DFT results

4H-carborundum, carbon-site fluorine, 4H polytype, charge -1, Cs symmetry, atom: the defect's F, with 1 Si as neighbours by DFT-r2SCAN => ωE (stiffest axis, all other atoms clamped) 599 cm^-1, middle principal Einstein frequency of the atom with the rest of the lattice held fixed 313 cm^-1, lowest vibrational wavenumber from the single-atom partial Hessian (all other atoms frozen) 180 cm^-1
low quartz (silicon(IV) oxide), phosphorus–vacancy defect pair (P_Si–Va_O), charge +1, C1 symmetry, atom: the defect's P, with 3 O and 1 Si as neighbours by DFT-r2SCAN => ωE (stiffest axis, all other atoms clamped) 682 cm^-1, middle principal Einstein frequency of the atom with the rest of the lattice held fixed 676 cm^-1, lowest vibrational wavenumber from the single-atom partial Hessian (all other atoms frozen) 601 cm^-1
elemental silicon (Si), sulfur–hydrogen defect pair (S_Si–H_i), charge +1, C3v symmetry, atom: the defect's H, with 1 Si as neighbours by DFT-r2SCAN => ωE (stiffest axis, all other atoms clamped) 1948 cm^-1, middle principal Einstein frequency of the atom with the rest of the lattice held fixed 792 cm^-1, lowest vibrational wavenumber from the single-atom partial Hessian (all other atoms frozen) 784 cm^-1
monoclinic HfO2 [P21/c], Si on Hf's site next to Ta on Hf's site, charge +1, C1 symmetry, atom: the defect's Si, with 4 O as neighbours by DFT-r2SCAN => ωE (stiffest axis, all other atoms clamped) 630 cm^-1, middle principal Einstein frequency of the atom with the rest of the lattice held fixed 601 cm^-1, lowest vibrational wavenumber from the single-atom partial Hessian (all other atoms frozen) 504 cm^-1
beta-trisilicon tetranitride, carbon–oxygen defect pair (C_N–O_i), charge 0, Cs symmetry, atom: the defect's C, with 1 O and 3 Si as neighbours by HSE06 at r²SCAN's lattice => ωE (stiffest axis, all other atoms clamped) 885 cm^-1